LAK ΔSCF on r²SCAN geometries predicts that an O atom (of a hydroxyl; neighbours In at 2.07 Å (which has 4 O), In at 2.18 Å (5 O); H at 0.981 Å; 0.98 Å from the defect) at interstitial H (charge +1; as a hydroxyl; nearest metals In at 2.6 Å, In at 2.7 Å, Ga at 2.8 Å, In at 2.8 Å and Ga at 2.9 Å) in amorphous In-Ga mixed oxide with a molar In-to-Ga ratio of 1:1 (remark: a learned potential made the glass; without the cell's charged background, about 0.2 eV higher per unit of positive charge) has an O 1s XPS binding energy shift vs. the mean over O atoms in the defect-free film of 1.44 eV.
r²SCAN ΔSCF gives C on O's site in beta-Ga2O3 (C2/m) (charge 0, on the O site with 3 Ga at 1.84 to 1.94 Å, atom: O with 1 C at 1.62 Å and 3 Ga at 1.97 to 2.19 Å, 1.6 Å from the defect) (remark: such values missed their lab check) an O 1s core-level shift relative to the same site in the perfect crystal of 1.62 eV, an O 1s core-level binding energy shift relative to the average over O sites in the perfect crystal of 1.74 eV, an O 1s initial-state CLS vs. the equivalent site in defect-free bulk of 2.11 eV and a final-state relaxation contribution to the O 1s BE shift from the perfect-lattice value at the same site of -0.49 eV.
r²SCAN ΔSCF on r²SCAN+rVV10 geometries predicts that an O atom (in C5H3F6O2; bonded to C, and to Si of the surface; accepting an H bond from O) of reacted hexafluoroacetylacetone (enol) (turned into C5H3F6O2 (with H from the slab, on Si)) on Si(111), with one H on each top Si atom (coverage 0.87 per nm²) (remark: not checked against measurements; other products may be lower) has a core-level O 1s binding-energy shift (relative to O bonded to C in gaseous Hhfac) of -1.93 eV, an initial-state part of the O 1s shift (relative to O bonded to C in gaseous Hhfac) of -0.29 eV and a final-state (screening) part of the O 1s shift (relative to O bonded to C in gaseous Hhfac) of -1.64 eV.
PBEsol ΔSCF on HSE06 geometries predicts that an O atom (bonded to 2 Si at 1.62 to 1.66 Å with an angle of 121°; 3.3 Å from the defect's centre; 1.8 Å into the Si from the interface) at a Si dangling bond (backed by three Si, a model of the Pb1 centre) (charge +1; 1.4 Å into the Si from the interface) in a stack of Si4O5N2 on Si(001) (remark: atoms' shifts narrowly missed their lab check; one small model of the interface; includes this model's interface dipole) has an O 1s binding energy shift relative to the average inside the defect-free amorphous Si<sub>4</sub>O<sub>5</sub>N<sub>2</sub> of -1.01 eV, an initial-state component of the O 1s binding-energy shift, referenced to the average peak position inside the pristine a-Si<sub>4</sub>O<sub>5</sub>N<sub>2</sub> of 0.22 eV and a ΔBE(O 1s), final-state component, w.r.t. avg. BE inside defect-free a-Si<sub>4</sub>O<sub>5</sub>N<sub>2</sub> of -1.23 eV.